Simulation summary

Compound, Space group, System, Method, Remark, Result
o-HfO₂, "Pca2₁, No. 29", "C(O)–Ta(Hf), charge +3, at a 3-fold site of O, C1 symmetry, local vibrational mode: the only one", r²SCAN, "its lab check passed, but had no case like this", ¹²C→¹³C isotope shift of the harmonic frequency for the defect's C atom -30.6 cm-1
"a-Si₂N₂O whose surface holds 1.7 NH₂, 3.4 OH and 3.4 NH per nm²", -, "surface N atom (bonded to 2 H, and to C of the adsorbate; 0.4 Å above the adsorbate-free surface's top heavy atom) beside reacted CO (turned into CH2NO (with NH2 from the slab, on Si)), coverage 0.85 per nm²", r2SCAN on r2SCAN+rVV10 geometries, "one small patch, and a learned potential made the glass; the surface is metastable, as it has a lower form; other products may be lower", Bader charge on N in the ground state -1.39 e; q_Bader(N) with the core hole (hole charge included) -1.28 e
gaseous Si(NEt2), -, name: (diethylamido)silicon, binary-encounter-Bethe (BEB) theory on G0W0 levels//ωB97X-D3(BJ), not checked against measurements, ionization rate constant Kiz for Maxwellian electrons at Te = 2 eV 1.3e-15 m³/s; ionization rate constant Kiz for Maxwellian electrons at Te = 3 eV 6.9e-15 m³/s; ionization rate constant Kiz for Maxwellian electrons at Te = 5 eV 3.3e-14 m³/s; ionization rate constant Kiz for Maxwellian electrons at Te = 10 eV 1.4e-13 m³/s
monoanion [Ti(C₆H₄O₂)₂(OH)(H₂O)]⁻ in water solution, -, "octahedral, singlet, ligand bound by 4 phenolic O; ligand, in any protonation state: catecholate", B3LYP-D4/C-PCM with 12 explicit outer waters, -, average of the Ti–O(Ar) bond lengths 1.987 Å; Ti–O(H) bond length (avg.) 1.838 Å; average Ti–OH₂ bond length 2.085 Å; number of hydrogen bonds accepted from the solute by outer-shell water molecules 3; number of solute–outer water hydrogen bonds with the solute as acceptor 6
PdSi, "Pnma, No. 62", "isolated [100] wire in vacuum, 0.73 nm in diameter,, 16 atoms per repeat, as Pd8Si8, 300 K, current along the wire", RPBE on rescaled r2SCAN geometries, not checked against measurements; partly reconstructed from the ideal cut, ballistic-limit conductance (chemical potential shift Δμ = -0.2 eV) 3.09 G₀; ballistic-limit conductance (chemical potential shift Δμ = -0.1 eV) 3.04 G₀; ballistic-limit conductance (chemical potential shift Δμ = +0.1 eV) 3.30 G₀; ballistic-limit conductance (chemical potential shift Δμ = +0.2 eV) 2.08 G₀
"gallium zinc oxide (amorphous, 1 Ga per 1 Zn)", -, "Ga atom (neighbours O at 1.84, 1.85, 1.89 and 1.94 Å; nearest metal Zn at 3.00 Å; 4.5 Å from the defect) at an O vacancy holding one H (charge 0; as H on metal; the missing O was bonded to 1 Ga and 3 Zn; nearest metals Zn at 1.9 Å, Zn at 2.1 Å, Ga at 2.1 Å, Zn at 3.0 Å and Ga at 3.3 Å)", r²SCAN, a learned potential made the glass; the structure isn't a minimum in HSE06; it may ionize in a larger cell; this form is never the stable one in HSE06, site-projected s spin magnetisation (PAW sphere) 0.008 electrons; on-site p spin magnetisation within the PAW radius 0.001 electrons; atomic d spin population ρd within the PAW radius 0.000 electrons
"hydroxylated α-Al2O3(0001), with 15.3 bridging OH per nm²", -, "O atom (in a molecule with no bond to the surface; bonded to C; one of 6 alike) of intact adsorbed dicobalt hexacarbonyl tert-butylacetylene, coverage 0.73 per nm²", r2SCAN ΔSCF on r2SCAN+rVV10 geometries, "not checked against measurements; less sure, as electrons probably drifted into a level that the hole pulls down", core-level O 1s binding-energy shift (relative to O bonded to C in gaseous CCTBA) -0.92 eV; final-state (screening) part of the O 1s shift (relative to O bonded to C in gaseous CCTBA) -0.73 eV
"SH/H-terminated Ge(100)-(2×1) (one of each per dimer, all SH on the same side of the dimer row)", -, "surface S atom (bonded to Ge, and to Al of the adsorbate; 0.1 Å below the adsorbate-free surface's top heavy atom) beside the adsorbed product of the step S-H* + AlMe3 → S-AlMe2* + CH4, coverage 0.78 per nm²", r2SCAN ΔSCF on r2SCAN+rVV10 geometries, "its lab check passed, but had no case like this; the product may have lower forms", "S 2p3/2 core-level binding energy (CLBE, from the surface's pre-adsorption vacuum level, aligned to one measured peak) 165.99 eV"